{"compound": "Pd6Cu2Ge", "space_group": "C2/m", "method": "HISS", "density of states within about 0.2 eV of the Fermi level [states/eV per atom]": 0.236}
{"compound": "tetragonal zinc orthotitanate", "system": "substitutional phosphorus on the oxygen site (P_O) (next to 1 Ti and 3 Zn), 1-in-16 replacement", "method": "r2SCAN", "net spin moment of the cell [μB]": 1, "largest spin moment on one atom [μB]": 0.379}
{"compound": "alpha-yttrium fluorosulfide", "system": "substitutional arsenic on the sulfur site (As_S), 1-in-8 replacement", "method": "HSE06", "lattice constant a [Å]": 3.781, "lattice constant c [Å]": 6.894, "mean distance from the doped site to its 13 nearest neighbours [Å]": 3.085, "change in volume per atom [%]": 1.785}
{"compound": "Pd2CuIn4", "space_group": "R-3m", "system": "(10-11) surface, 10.9 Å film", "method": "vdW-DF3-opt2", "density of states within about 0.2 eV of the Fermi level [states/eV per atom]": 0.401}